According to GGA-PBE, ZrTa2C3 in C2/m (remark: doubtful: it includes the strain energy of another functional's geometry) has an energy relative to the C2/m order with 50% unlike pairs of -12.88 meV/atom.

According to WC, YSc2N3 in P-3m1 (remark: doubtful: it includes the strain energy of another functional's geometry) has an energy relative to the C2/m order with 50% unlike pairs of -12.53 meV/atom.

According to LDA (VWN), Sc2InN3 in C2/m (C2/m order with 44% unlike pairs) (remark: doubtful: it includes the strain energy of another functional's geometry) has an energy relative to the C2/m order with 50% unlike pairs of -5.699 meV/atom.

According to GGA-PBEsol, WMo2N3 in Cm (remark: doubtful: it includes the strain energy of another functional's geometry) has an energy relative to the C2/m order with 50% unlike pairs of 0.682 meV/atom.

At the PET-OMAD-S (machine-learned potential) level, Pt3S2Se4 in C2/m (ordered C2/m structure with 44% unlike-atom pairs) (remark: doubtful: it includes the strain energy of another functional's geometry) shows an energy relative to the C2/m order with 50% unlike pairs of 2.432 meV/atom.

At the MACE-MPA-0 (machine-learned potential) level, MgZn2O3 in C2/m (ordered C2/m structure with 44% unlike-atom pairs) shows an energy relative to the C2/m order with 50% unlike pairs of 3.229 meV/atom.

At the PET-OMat-S (machine-learned potential) level, Zr3CN2 in C2/m (ordered C2/m structure with 56% unlike-atom pairs) shows an energy relative to the C2/m order with 50% unlike pairs of -0.062 meV/atom.

According to rigid-ion Morse (force field), Mg2ZnO3 in C2/m has an energy relative to the C2/m order with 50% unlike pairs of -0.726 meV/atom.

At the GGA-PBE level, Ta2Nb4C3 in C2/m (ordered C2/m structure with 44% unlike-atom pairs) (remark: doubtful: it includes the strain energy of another functional's geometry) shows an energy relative to the C2/m order with 50% unlike pairs of -0.874 meV/atom.

At the GGA-PBE level, AlSc2N3 in C2/m shows an energy relative to the C2/m order with 50% unlike pairs of -44.26 meV/atom.

At the vdW-DF2 level, ordered In0.625Al0.375N in C2/m (ordered C2/m structure with 58% unlike-atom pairs) (remark: doubtful: it includes the strain energy of another functional's geometry) shows an energy relative to the C2/m order with 50% unlike pairs of -37.83 meV/atom.